When PbFCl-type calcium fluoride bromide is calculated with r2SCAN+rVV10, the ΔE_f is -3.34 eV per atom.
When SrAgAlF6 (P-31c) is calculated with r²SCAN, the ΔE_f is -3.37 eV per atom.
When PdPuCl6 (No. 12) is calculated with r2SCAN+rVV10, the ΔE_f is -1.56 eV per atom.
We ran r2SCAN+rVV10 on C15H11I2MnN3 (C2/c) and found that its ΔE_f is -0.08 eV per atom.
We ran r²SCAN on Ba2Au4AlSi3 (No. 115) and found that its ΔE_f is -0.52 eV per atom.
We ran r²SCAN on K2CeAs2O6 (No. 164) and found that its ΔE_f is -2.19 eV per atom.
When OsO2Br2 (No. 139) is calculated with r2SCAN+rVV10, the ΔE_f is -0.67 eV per atom.
When Ag2BeSiS4 (No. 82) is calculated with r²SCAN, the ΔE_f is -0.66 eV per atom.
When CeNiSnH (No. 62) is calculated with r²SCAN, the ΔE_f is -0.62 eV per atom.
We ran r²SCAN on SrCaAgAu (No. 216) and found that its ΔE_f is -0.50 eV per atom.
We ran r²SCAN on BaNi5Sn2 (No. 71) and found that its ΔE_f is -0.02 eV per atom.
When Sc3CuSi2 (Pnma) is calculated with r²SCAN, the ΔE_f is -0.70 eV per atom.